tetragonal Ti2ZnIn (I4/mmm); r²SCAN; unscreened plasma frequency 3.62 eV; √⟨v_F²⟩ 5.56 ×10⁵ m/s; ρλ 21.9 ×10⁻¹⁶ Ω m²; minimum plasma frequency 2.05 eV; maximum plasma energy ħω_p 4.19 eV; ρλ product along the best axis 16.9 ×10⁻¹⁶ Ω m²
orthorhombic Ba2AsS3Br (Pnma); r2SCAN+rVV10; Vzz at the As nucleus -20.1 ×10²¹ V/m²; As quadrupolar asymmetry parameter ηQ 0.02; magnitude of e²qQ/h at the As site 151 MHz; highest ν_NQR(As) 75.7 MHz; Vzz at the Br nucleus -4.87 ×10²¹ V/m²; Br quadrupolar asymmetry parameter ηQ 0.29
orthorhombic Ag3Sb (Pmm2); r²SCAN; unscreened plasma frequency 6.15 eV; √⟨v_F²⟩ 10.2 ×10⁵ m/s; ρλ 13.8 ×10⁻¹⁶ Ω m²; minimum plasma frequency 5.47 eV; maximum plasma energy ħω_p 6.76 eV; ρλ product along the best axis 11.6 ×10⁻¹⁶ Ω m²
orthorhombic CuTaO3 (Pnma); r²SCAN; mh* along b 5.6 m₀; c-axis hole effective mass 7.1 m₀; a-axis hole effective mass 9.9 m₀
CaNiAl (Pnma); r²SCAN; average QTAIM charge of Ca 1.29 e; average QTAIM charge of Ni -1.98 e; average QTAIM charge of Al 0.70 e
triclinic Pb8Fe3F24 (P-1); r2SCAN+U; magnetic moment 0.17 Bohr magnetons per atom
rhombohedral LiY2TaO6 (R3); r²SCAN; Vzz at the Li nucleus 0.177 ×10²¹ V/m²; Li quadrupolar asymmetry parameter ηQ 0.00; magnitude of e²qQ/h at the Li site 0.171 MHz; highest ν_NQR(Li) 0.086 MHz; Vzz at the Ta nucleus 9.16 ×10²¹ V/m²; Ta quadrupolar asymmetry parameter ηQ 0.00
rhombohedral Ti2MnPtSb2 (R3m); r²SCAN; number of electrons in occupied 5s states per Sb atom 1.6; occupied Sb 5s band centre relative to EF -10.42 eV; number of electrons in occupied 5p states per Sb atom 3.8; occupied Sb 5p band centre relative to EF -3.83 eV
cubic CrFeRuSi (F-43m); r²SCAN; formation enthalpy -0.26 eV atom⁻¹
orthorhombic NbPd4Pt (Cmmm); r²SCAN; Nb–Pd nearest-neighbor distance 2.73 Å; Pd–Pt nearest-neighbor distance 2.74 Å
CsNaZnH4 (P21/m); r²SCAN; formation enthalpy -0.29 eV atom⁻¹
monoclinic BiRhBr6 (C2); r2SCAN + spin-orbit coupling; valence-band spin splitting 38 meV; valence-band linear Rashba/Dresselhaus spin-splitting coefficient 0.29 eV Å; SOC-induced conduction-band spin splitting 8 meV; linear spin-splitting coefficient of the conduction band 0.09 eV Å
tetragonal ZrCu4Si2 (P4_2/mnm); r²SCAN; unscreened free-carrier plasma energy ħω_p 3.98 eV; lowest plasmon energy ħω_pl 17.31 eV; negative of the ratio of the real to the imaginary part of the permittivity at 633 nm 0.00; fraction of incident sunlight absorbed by an opaque specimen 43 %; visible transmittance T_vis at a film thickness of 10 nm 29 %; width of the photon-energy range with hyperbolic dispersion 0.00 eV
triclinic C17H15BrO (P-1); r2SCAN+rVV10; Vzz at the O nucleus -17.3 ×10²¹ V/m²; O quadrupolar asymmetry parameter ηQ 0.13; magnitude of e²qQ/h at the O site 10.7 MHz; highest ν_NQR(O) 3.20 MHz; Vzz at the Br nucleus 71.6 ×10²¹ V/m²; Br quadrupolar asymmetry parameter ηQ 0.10
MgTi2NiIr2Al2 (P-4m2); r²SCAN; formation enthalpy -0.78 eV atom⁻¹
Ca2EuI6 (C2/m); HSE; computed smallest direct gap 3.13 eV; computed fundamental gap including spin–orbit effects 2.87 eV
HoFeGe2 (P21/m); r²SCAN; number of electrons in occupied 5d states per Ho atom 2.2; occupied Ho 5d band centre relative to EF -2.77 eV; number of electrons in occupied 3d states per Fe atom 7.0; occupied Fe 3d band centre relative to EF -2.11 eV; number of electrons in occupied 4s states per Ge atom 1.4; occupied Ge 4s band centre relative to EF -9.21 eV
Sr2CuRhO6 (I4/m); r²SCAN; unscreened free-carrier plasma energy ħω_p 2.00 eV; minimum Drude plasma frequency over polarization directions 1.70 eV; lowest plasmon energy ħω_pl 4.89 eV; above-plasmon transparency window width 0.00 eV; negative of the ratio of the real to the imaginary part of the permittivity at 633 nm 0.09; fraction of incident sunlight absorbed by an opaque specimen 62 %
Y4MgRu3 (P4/mmm), 99Ru Mössbauer spectrum; r²SCAN; average isomer shift relative to Ru metal -0.14 mm/s
K2TlIrBr6 (R-3); r2SCAN+rVV10; average QTAIM charge of K 0.87 e; average QTAIM charge of Tl 0.68 e; average QTAIM charge of Ir 0.70 e; average QTAIM charge of Br -0.52 e
monoclinic CdNbO3F (P2_1/m); r2SCAN + spin-orbit coupling; valence-band spin splitting 0.00 meV; valence-band linear Rashba/Dresselhaus spin-splitting coefficient 0.00 eV Å; SOC-induced conduction-band spin splitting 0.00 meV; linear spin-splitting coefficient of the conduction band 0.00 eV Å
trigonal Cs3Ac(AsO4)2 (P-3m1); HSE; computed energy gap 5.63 eV
triclinic C10H10BCl3CuF4N2S2 (P-1); r2SCAN+rVV10; N–H nearest-neighbor distance 1.03 Å; H–C nearest-neighbor distance 1.08 Å; nearest-neighbour spacing d(C–C) 1.37 Å; B–F nearest-neighbor distance 1.39 Å; C–S nearest-neighbor distance 1.75 Å; Cu–Cl nearest-neighbor distance 2.25 Å
Ti4GaSbN2 (P-6m2); r²SCAN; number of electrons in occupied 3d states per Ti atom 2.8; occupied Ti 3d band centre relative to EF -2.65 eV; number of electrons in occupied 4s states per Ga atom 1.2; occupied Ga 4s band centre relative to EF -6.22 eV; number of electrons in occupied 4p states per Ga atom 2.3; occupied Ga 4p band centre relative to EF -2.69 eV